Calculated properties

the aqueous conversion of [CeF3(OH)(H2O)3] (capped trigonal prismatic, singlet) to [CeF3(OH)(H2O)3] (pentagonal bipyramidal, singlet) | ωB97M-V/SMD//B3LYP-D4 with 12 explicit outer waters and a learned potential's vibrations (remark: not checked against measurements; unsure by about 10 kJ/mol) | standard free energy change ΔG° at 25 °C 42.0 kJ/mol
the aqueous conversion of [WOF3(OH)(H2O)]⁻ (distorted octahedral, doublet) to [WOF3(OH)]⁻ (trigonal bipyramidal, doublet), balanced by liquid water | ωB97M-V/SMD//B3LYP-D4 with no outer waters (remark: not checked against measurements) | standard free energy change ΔG° at 25 °C 4.7 kJ/mol
aqueous conversion of [WO3(C2H3NO2)]²⁻ (distorted trigonal bipyramidal, singlet, ligand bound by 1 O on N and 1 carbonyl O) to [WO3(C2H4NO2)(OH)]²⁻ (octahedral, singlet, ligand bound by 1 O on N and 1 carbonyl O, protonated at amide N), balanced by liquid water; ligand, in any protonation state: acetohydroxamate | ωB97M-V/SMD//B3LYP-D4 with no outer waters (remark: not checked against measurements) | standard free energy change ΔG° at 25 °C 23.1 kJ/mol
the aqueous conversion of [Zr(C3H2O4)(OH)(H2O)4]⁺ (distorted pentagonal bipyramidal, singlet, ligand bound by 2 carboxyl O) to [Zr(C3H2O4)(OH)(H2O)3]⁺ (octahedral, singlet, ligand bound by 2 carboxyl O), balanced by liquid water; ligand, in any protonation state: malonate | r²SCAN-D4/SMD//B3LYP-D4 with no outer waters (remark: not checked against measurements) | standard free energy change ΔG° at 25 °C 11.2 kJ/mol
aqueous conversion of [Fe(C3H4N2)2(OH)(H2O)3]²⁺ (octahedral, sextet, ligand bound by 2 ring N, protonated at ring N ×2) to [Fe(C3H4N2)2(OH)(H2O)2]²⁺ (trigonal bipyramidal, sextet, ligand bound by 2 ring N, protonated at ring N ×2), balanced by liquid water; ligand, in any protonation state: imidazole | PBE0-D3(BJ)/SMD//B3LYP-D4 with no outer waters (remark: not checked against measurements) | standard free energy change ΔG° at 25 °C 11.4 kJ/mol
aqueous conversion of [WO2(C6H5O3)(OH)2]⁻ (distorted octahedral, singlet, ligand bound by 1 carbonyl O and 1 phenolic O) to [WO3(C6H5O3)]⁻ (trigonal bipyramidal, singlet, ligand bound by 1 carbonyl O and 1 phenolic O), balanced by liquid water; ligand, in any protonation state: maltolate | ωB97M-V/SMD//B3LYP-D4 with no outer waters (remark: not checked against measurements) | standard free energy change ΔG° at 25 °C 6.3 kJ/mol
aqueous conversion of [Ca(C3H3O4)(H2O)6]⁺ (dodecahedral, singlet, ligand bound by 2 carboxyl O, protonated at carboxyl O) to [Ca(C3H3O4)(H2O)5]⁺ (pentagonal bipyramidal, singlet, ligand bound by 2 carboxyl O, protonated at carboxyl O), balanced by liquid water; ligand, in any protonation state: malonate | ωB97M-V/SMD//B3LYP-D4 with no outer waters (remark: not checked against measurements) | standard free energy change ΔG° at 25 °C 7.2 kJ/mol
aqueous conversion of [VF(OH)2(H2O)3] (octahedral, triplet) to [VF(OH)2(H2O)2] (trigonal bipyramidal, triplet), H₂O(l) used to balance the equation | r²SCAN-D4/SMD//B3LYP-D4 with no outer waters (remark: not checked against measurements) | standard free energy change ΔG° at 25 °C -5.7 kJ/mol
aqueous conversion of [InI2(H2O)4]⁺ (distorted octahedral, singlet) to [InI2(H2O)3]⁺ (trigonal bipyramidal, singlet), H₂O(l) used to balance the equation | LC-ωPBE-D3(BJ)/SMD//B3LYP-D4 with no outer waters (remark: not checked against measurements) | standard free energy change ΔG° at 25 °C 7.3 kJ/mol
aqueous conversion of [WO(C6H4O2)(OH)(H2O)2] (distorted octahedral, doublet, ligand bound by 2 phenolic O) to [WO(C6H4O2)(OH)(H2O)] (trigonal bipyramidal, doublet, ligand bound by 2 phenolic O), balanced by liquid water; ligand, in any protonation state: catecholate | LC-ωPBE-D3(BJ)/SMD//B3LYP-D4 with no outer waters (remark: not checked against measurements) | standard free energy change ΔG° at 25 °C -1.4 kJ/mol
aqueous conversion of [Bi(C3H4N2)2(H2O)6]³⁺ (dodecahedral, singlet, ligand bound by 2 ring N, protonated at ring N ×2) to [Bi(C3H4N2)2(H2O)4]³⁺ (pentagonal pyramidal, singlet, ligand bound by 2 ring N, protonated at ring N ×2), balanced by liquid water; ligand, in any protonation state: imidazole | PBE0-D3(BJ)/SMD//B3LYP-D4 with no outer waters (remark: not checked against measurements) | standard free energy change ΔG° at 25 °C -2.6 kJ/mol
aqueous conversion of [Ti(C7H5O3)(OH)(H2O)3]²⁺ (octahedral, singlet, ligand bound by 1 carboxyl O and 1 phenolic O, protonated at carboxyl O) to [TiO(C7H6O3)(H2O)4]²⁺ (octahedral, singlet, ligand bound by 1 carboxyl O, protonated at carboxyl O and phenolic O), balanced by liquid water; ligand, in any protonation state: salicylate | ωB97M-V/SMD//B3LYP-D4 with 12 explicit outer waters and a learned potential's vibrations (remark: not checked against measurements; unsure by about 10 kJ/mol) | standard free energy change ΔG° at 25 °C 21.0 kJ/mol
aqueous conversion of [Cu(C2H3O2)3(H2O)2]⁻ (square pyramidal, doublet, ligand bound by 3 carboxyl O) to [Cu(C2H3O2)3(H2O)3]⁻ (octahedral, doublet, ligand bound by 3 carboxyl O), balanced by liquid water; ligand, in any protonation state: acetate | ωB97M-V/SMD//B3LYP-D4 with 12 explicit outer waters and a learned potential's vibrations (remark: not checked against measurements; unsure by about 10 kJ/mol) | standard free energy change ΔG° at 25 °C 10.0 kJ/mol
the aqueous conversion of [Cr(C4H3O6)(H2O)3] (octahedral, quartet, ligand bound by 1 alcohol O and 2 carboxyl O, protonated at alcohol O) to [Cr(C4H4O6)(OH)(H2O)3] (octahedral, quartet, ligand bound by 1 alcohol O and 1 carboxyl O, protonated at alcohol O and carboxyl O), balanced by liquid water; ligand, in any protonation state: L-tartrate | PBE0-D3(BJ)/SMD//B3LYP-D4 with no outer waters (remark: not checked against measurements) | standard free energy change ΔG° at 25 °C 35.1 kJ/mol
aqueous conversion of [WO3(C6H5O)(OH)]²⁻ (distorted trigonal bipyramidal, singlet, ligand bound by 1 phenolic O) to [WO2(C6H5O)(OH)3]²⁻ (octahedral, singlet, ligand bound by 1 phenolic O), balanced by liquid water; ligand, in any protonation state: phenolate | PBE0-D3(BJ)/SMD//B3LYP-D4 with no outer waters (remark: not checked against measurements) | standard free energy change ΔG° at 25 °C 24.3 kJ/mol